The reaction Me* + H* → CH4 (ligand's removal by adsorbed hydrogen; following CH4 → Me* + H*) on adsorbate-free Ru(0001) (1.01 nm² cell) was studied in r²SCAN+rVV10, where its zero-point correction to the activation barrier equals 0.01 eV and its zero-point correction to the reaction energy (to the separated products) equals 0.13 eV.
CH2NH2* → CHNH2* + H* on Ni/Si-terminated NiSi(111) was studied in harmonic transition-state theory on rev-vdW-DF2 (remark: this method missed its lab check on barriers), where its log10 of the forward rate constant in s⁻¹ (200 °C) equals 1.2, its log10 of the forward rate constant in s⁻¹ (300 °C) equals 3.4, its log10 of the forward rate constant in s⁻¹ (400 °C) equals 5.0 and its log10 of the backward rate constant in s⁻¹ (300 °C, per site at unit coverages) equals 1.6.
Within r²SCAN+rVV10, Hf(OiPr)4 adsorbed on Mo(110), with half a layer of O in threefold hollows (2×1) (coverage 0.55 per nm², intact) is found to have a deformation energy of the surface of 0.65 eV, a deformation energy of the adsorbate of 2.19 eV, an interaction energy of the deformed adsorbate and surface of -6.07 eV and a nonlocal dispersion term of the adsorption energy of -1.51 eV.
Within r²SCAN on r²SCAN+rVV10 geometries, a free-standing (110) slab of cubic (Fm-3m) HfO2 with 8 cation layers (with 3 H2O taken up on each face per 36 Å² cell) (remark: the same calculation in r2SCAN+rVV10 missed its lab check; the film left that phase as it relaxed, and what it became depends on the search; rough, as the bare film leaves this phase) is found to have an energy change from the bare film (per H2O taken up, negative if favorable) of -1.654 eV.
adsorbed H atom on O-precovered Ir(111), O precoverage 5.8 × 10¹⁴ cm⁻² (1.03 nm² cell) was studied in r²SCAN+rVV10//rev-vdW-DF2 (remark: the same calculation in rev-vdW-DF2 missed its lab check on clean surfaces), where its formation energy (against H2(g)) equals -0.62 eV and its change in adsorption energy from the clean surface (positive if weaker) equals 0.00 eV.
decomposition of surface-bound SiH2N(CH3)2 to SiHN(CH3)2* and H* on Ru/Si-terminated CsCl-type RuSi (110) was studied in rev-vdW-DF2, where its Si-H distance in the transition state (breaking bond) equals 3.47 Å, its magnitude of the transition state's imaginary frequency (rigid slab) equals 495 cm-1, its net Bader charge on the adsorbate in the transition state equals -0.09 e and its zero-point correction to the forward barrier equals -0.09 eV.
*SiI3N(C(CH3)(NCH3))(CH3) dissociation to *Me-amd + *SiI3 on the Si termination of IrSi(011) (unit cell with b < a < c) (Me-amd: N,N'-dimethylacetamidinate) was studied in rev-vdW-DF2 (remark: this method missed its lab check; the path may rise further; a lower path, on which other bonds change too, may exist; only an estimate, as no saddle converged; further bonds break past the saddle), where its energy of the transition state relative to the gas-phase reactant equals -0.94 eV.
H3PO4-promoted hydrolytic cleavage of the Si–O bond of Si(NH2)2(OH)-OSiH3 (a cluster representing silicon oxynitride) in water (3 further explicit waters, etchant at 1 mol/L, associative path) was studied in LC-ωPBE-D3(BJ)/SMD//B3LYP-D4 (remark: this method missed its lab check), where its Gibbs energy of the fourth intermediate relative to the separated reactants (adduct, 25 °C) equals -57.0 kJ/mol, its Gibbs energy of the fifth transition state relative to the separated reactants (Si-O breaks, 25 °C) equals -25.7 kJ/mol, its Gibbs energy of the fifth intermediate relative to the separated reactants (adduct, 25 °C) equals -57.5 kJ/mol, its Gibbs energy of the sixth transition state relative to the separated reactants (Si-O forms, 25 °C) equals -9.3 kJ/mol, its Gibbs energy of the sixth intermediate relative to the separated reactants (adduct, 25 °C) equals -44.9 kJ/mol and its Gibbs energy of the seventh intermediate relative to the separated reactants (adduct, 25 °C) equals -34.5 kJ/mol.
Within DD-RSH-CAM, Pd on Si's site in zinc-blende GeSi (F-43m) (remark: a further charge may be stable) is found to have a highest stable charge of 0.00 e and a lowest stable charge of -1 e.
Within r²SCAN+rVV10, Gd-doped wurtzite Al0.83Sc0.17N with Gd on 2.08% of cation sites (stress-free, one quasi-random Al39Sc8GdN48 cell) is found to have a mean Born effective charge of Al (perpendicular to c) of 2.59 e, a mean Born effective charge of Al (along c) of 2.73 e, a mean Born effective charge of Gd (perpendicular to c) of 3.17 e, a mean Born effective charge of Gd (along c) of 3.19 e, a mean Born effective charge of Sc (perpendicular to c) of 2.98 e and a mean Born effective charge of Sc (along c) of 3.19 e.
The deformation-type intrinsic stacking fault (I2) on (0001) in Zr (P63/mmc) (under 2% tensile biaxial strain in the plane) was studied in r2SCAN (remark: rough), where its expansion normal to the fault equals 0.06 Å.
the monoanion [SnF3(OH)2(H2O)]⁻ in water solution (octahedral, singlet) was studied in ωB97M-V/SMD//B3LYP-D4 with no outer waters, where its intrinsic atomic orbital charge on Sn equals 2.06 e, its mean intrinsic atomic orbital charge per F ligand equals -0.70 e, its mean intrinsic atomic orbital charge per hydroxide ligand equals -0.57 e, its intrinsic atomic orbital charge on the water ligand equals 0.17 e and its intrinsic atomic orbital charge on the most positive H equals 0.441 e.
F on O's site next to N on O's site in InGaZnO4 (P2/m) (with its cations ordered, in its lowest form at each charge) was studied in r2SCAN (remark: the pair may not be bound; the supercell may bias an open shell's anisotropy; not checked against measurements), where its lowest principal value of the elastic dipole (positive if it expands the crystal) (charge +3, Fermi level at the valence band top) equals 9.6 eV, its middle principal value of the elastic dipole (positive if it expands the crystal) (charge +3, Fermi level at the valence band top) equals 15.6 eV and its highest principal value of the elastic dipole (positive if it expands the crystal) (charge +3, Fermi level at the valence band top) equals 30.6 eV.
A freestanding 1.76 nm thick membrane with (111) surface orientation, made of Rh (Fm-3m) (8 atomic layers) was studied in PBEsol on rescaled r²SCAN geometries (remark: this method missed its lab check on elements' work functions; the relaxation wasn't fully converged), where its work function equals 5.29 eV.
The complex formed by N incorporated on the O sublattice and a vacancy on the O sublattice in hafnon (HfSiO4) (charge +1) was studied in r2SCAN, where its Bader charge of Si (one atom 1.7 Å from the defect's centre) equals 3.10 e, its Bader charge of Hf (one atom 1.9 Å from the defect's centre) equals 2.69 e, its Bader charge of O (mean over 4 atoms 2.5 Å from the defect's centre) equals -1.48 e, its Bader charge of O (one atom 2.9 Å from the defect's centre) equals -1.50 e, its Bader charge of O (one atom 3.2 Å from the defect's centre) equals -1.46 e and its Bader charge of Hf (one atom 3.3 Å from the defect's centre) equals 2.68 e.
the gas-phase reaction CoI2 + SiH4 → CoHI + SiH3I was studied in CCSD(T)//PBE0-D3(BJ) (remark: not checked against measurements; spin-orbit coupling is treated only roughly), where its reaction enthalpy at 298 K equals 104.1 kJ/mol.